Task: estimate the DFT (r2SCAN) result for the bcc Nb(110) / fcc Cu(111) junction (listed from the bottom up, matched at 10:14 surface cells, strained by up to 1.6%, each crystal's close-packed rows turned from the last one's by 9°) (remark: an idealized interface).
Answer: net Bader charge per unit area of the lower Nb 3.8 e/nm² and Bader charge transfer per unit area, top Cu (positive when this Cu donates electrons) -3.8 e/nm²